Computed values

Compound  Space group  System  Theory  Remark  Result
Sc6S2Se  C2/m, monoclinic  -  PBEsol  -  volume 19.2 A^3/atom
CoPd4Ni3  P3m1, trigonal  (11-20) face, slab thickness = 3.9 Å  HSE06  doubtful: it includes the strain energy of another functional's geometry  γ_surf 1.38 J/m2